r²SCAN predicts that Zn2SnO4 (P4122) doped with Ga on 3.12% of the Zn sites (7.7×10²⁰ cm⁻³) (ordered neutral dopants, site coordinated by 6 O, undoped-host r2SCAN lattice, point symmetry 2) (remark: the same calculation in HSE06 missed its lab check; another form is close in energy, and other methods may prefer it) has a change from spin-orbit coupling in the optical effective mass (undoped host with as many electrons in rigid bands) of 0.0 %.